{"compound": "Sr4CaO5", "space_group": "R-3m", "method": "DFT-r2SCAN", "average volume per atom [Å³/atom]": 16}
{"compound": "ZrTiInN", "space_group": "P-3m1", "method": "DFT-r2SCAN", "average volume per atom [Å³/atom]": 16}